DFT (PBEsol) run on Al3GaZn2O8 (R-3m), neutral v_Al defect, 28-atom supercell finished: total magnetization of the cell = 3 Bohr magnetons, maximum local spin moment = 0.427 Bohr magnetons
DFT (PBEsol) run on C, B substituting for C in a sheet, 1 in 32 (remark: doubtful) finished: total magnetization of the cell = 0.500 Bohr magnetons
r2SCAN+D3(BJ) run on SiGe2N4 (I-42d), neutral v_Si defect, 28-atom supercell finished: total magnetization of the cell = 4 Bohr magnetons, maximum local spin moment = 0.563 Bohr magnetons
DFT (PBEsol) run on AlGa3O6 (R3), Pb_Al defect, substituted fraction x = 1/4 (remark: doubtful) finished: total magnetization of the cell = 0.926 Bohr magnetons
BLYP run on antiperovskite PbCa3O, Mn_Pb defect, substituted fraction x = 1/8 (remark: doubtful: the moment doesn't fit the electron count, so bands are partly filled on this k-mesh) finished: total magnetization of the cell = 4.023 Bohr magnetons, maximum local spin moment = 4.309 Bohr magnetons
DFT (PBEsol) run on Cr2LiNaF8 (Immm), Pb_Cr defect, substituted fraction x = 1/6 finished: total magnetization of the cell = 14 Bohr magnetons, maximum local spin moment = 2.318 Bohr magnetons
DFT (PBE) run on Al2ScN3 (P6_3mc), C_N defect (next to 3 Al and 1 Sc), with 4.17% carbon finished: total magnetization of the cell = 1 Bohr magnetons, maximum local spin moment = 0.324 Bohr magnetons
optB88-vdW run on Zn5CdO6 (P3m1), Ag_Zn defect (site 2 of 5), substituted fraction x = 1/20 (remark: doubtful) finished: total magnetization of the cell = 0.378 Bohr magnetons, maximum local spin moment = 0.142 Bohr magnetons